Simulation summary

| Compound | Symmetry | System | Theory | Remark | Result |
|---|---|---|---|---|---|
| MoPt3 | I4/mmm, No. 139 | - | LDA | doubtful: it includes the strain energy of another functional's geometry | E_f -0.3 eV/atom |
| CdHfN2 | I-42d, No. 122 | constrained to the ZnHfN2 lattice | r²SCAN | - | static dielectric constant ε_0 10 |